Calculated properties

r2SCAN on HSE06 geometries predicts that Sc on Al's site next to a vacancy of N in wurtzite AlN in P63mc (charge -2, spin 1/2, about C1 symmetry, nucleus: Al with 4 N at 1.86 to 1.90 Å, 5.27 Å from the atom with the most spin) (remark: the isotropic part lacks core polarization) has an isotropic ²⁷Al hyperfine coupling a of 30.6 MHz and an axial ²⁷Al hyperfine coupling b (A∥ = a + 2b) of 1.99 MHz. DD-PBE0 on HSE06 geometries predicts that the complex formed by substitutional Zn on the Al site and an interstitial H atom in α-Al2O3 in R-3c (charge -1, spin 1/2, about C3 symmetry, nucleus: Al with 6 O at 1.88 to 1.97 Å and 1 H at 1.95 Å, 1.95 Å from the atom with the most spin) (remark: this charge is never the stable one; the isotropic part lacks core polarization) has an isotropic ²⁷Al hyperfine coupling a of -27.0 MHz and an axial ²⁷Al hyperfine coupling b (A∥ = a + 2b) of 2.49 MHz.